Simulation summary

r²SCAN+rVV10 gives TlSn2Se3 (Immm) a crystallographic density Dx of 6.99 g/cm³, a formation energy with respect to competing phases of 49 meV/atom, an atomisation energy per atom of 3.33 eV atom⁻¹ and a density of states at the Fermi energy of 0.39 per eV per atom.

In experiments on Pb2MgWO6 (C2221), the density is 9190 kg/m³, or 9.19 g/cm³. r2SCAN meta-GGA predicts that cubic Pb2MgWO6 has a crystallographic density Dx of 9.42 g/cm³, a formation energy with respect to competing phases of 16 meV/atom and an atomisation energy per atom of 5.32 eV atom⁻¹.

r2SCAN meta-GGA gives Zn2CoTa2O8 (C2/c) a crystallographic density Dx of 7.08 g/cm³, a formation energy with respect to competing phases of 17 meV/atom and an atomisation energy per atom of 5.88 eV atom⁻¹.

r2SCAN meta-GGA gives monoclinic Sc5CO5 (C2/m) a crystallographic density Dx of 4.01 g/cm³, a formation energy with respect to competing phases of 57 meV/atom, an atomisation energy per atom of 6.91 eV atom⁻¹ and a density of states at the Fermi energy of 0.18 per eV per atom.

When Zn3(PO4)2 (monoclinic, C2/c) is measured, the density is 3.83 g/cm³. r²SCAN+rVV10 predicts that β-Zn3(PO4)2 (P21/c) has a crystallographic density Dx of 4.41 g/cm³, a formation energy with respect to competing phases of 8 meV/atom and an atomisation energy per atom of 4.85 eV atom⁻¹.

r²SCAN+rVV10 gives CaHg2Te3 (Cc) a crystallographic density Dx of 6.06 g/cm³, a formation energy with respect to competing phases of 149 meV/atom and an atomisation energy per atom of 2.47 eV atom⁻¹.

r2SCAN meta-GGA predicts that rhombohedral Hf2ZrC2 (R-3m) has a crystallographic density Dx of 10.32 g/cm³, a formation energy with respect to competing phases of 46 meV/atom, an atomisation energy per atom of 7.63 eV atom⁻¹ and a density of states at the Fermi energy of 0.49 per eV per atom.

r2SCAN meta-GGA predicts that cubic Mg3Pd4Bi (Im-3m) has a crystallographic density Dx of 8.62 g/cm³, an atomisation energy per atom of 3.54 eV atom⁻¹ and a density of states at the Fermi energy of 0.38 per eV per atom.

r2SCAN meta-GGA predicts that tetragonal Pd5B3 (I4/mcm) has a crystallographic density Dx of 10.24 g/cm³, a formation energy with respect to competing phases of 243 meV/atom, an atomisation energy per atom of 4.90 eV atom⁻¹ and a density of states at the Fermi energy of 0.40 per eV per atom.

Experimentally, HfGeTe4 (Cmc21) has a density of 7.35 g/cm³ (orthorhombic, 113 K, X-ray density). vdW-DF3-opt2 predicts that orthorhombic HfGeTe4 (Cmc2_1) has a crystallographic density Dx of 7.24 g/cm³ and a formation energy with respect to competing phases of -3 meV/atom.

r²SCAN+rVV10 gives trigonal NdPtI (P-3m1) a crystallographic density Dx of 8.25 g/cm³ and a formation energy with respect to competing phases of 26 meV/atom.

r2SCAN meta-GGA predicts that orthorhombic CePtSi2 (Cmcm) has a crystallographic density Dx of 8.54 g/cm³, a formation energy with respect to competing phases of -20 meV/atom, an atomisation energy per atom of 5.82 eV atom⁻¹ and a density of states at the Fermi energy of 0.65 per eV per atom.